First-principles data

According to r2SCAN+rVV10, the Mössbauer hyperfine parameters of 119Sn in CsSnI$_2$Br perovskite (P4/mmm, #123) has an isomer shift against CaSnO3 or SnO2 (Sn) of 3.86 mm/s, a quadrupole splitting (Sn) of -0.10 mm/s, a field gradient Vzz (Sn) of 1.23 ×10²¹ V/m² and a field gradient's asymmetry (Sn) of 0.00.

According to r2SCAN meta-GGA, the Mössbauer hyperfine parameters of 119Sn in TiNiRhSn (F$\bar{4}$3m, #216) has an isomer shift against CaSnO3 or SnO2 (Sn) of 1.21 mm/s and a quadrupole splitting (Sn) of 0.00 mm/s.

According to r2SCAN+rVV10, the 119Sn Mössbauer spectrum of Rb2SnSe2S (P-1) has an isomer shift against CaSnO3 or SnO2 (Sn) of 1.42 mm/s, a quadrupole splitting (Sn) of 1.19 mm/s, a field gradient Vzz (Sn) of -12.5 ×10²¹ V/m² and a field gradient's asymmetry (Sn) of 0.96.

According to r2SCAN+rVV10, the Mössbauer hyperfine parameters of 119Sn in CaIn$_4$SnSe$_8$ (R3m, #160) has an isomer shift against CaSnO3 or SnO2 (Sn) of 3.64 mm/s, a quadrupole splitting (Sn) of 0.26 mm/s, a field gradient Vzz (Sn) of -3.19 ×10²¹ V/m² and a field gradient's asymmetry (Sn) of 0.00.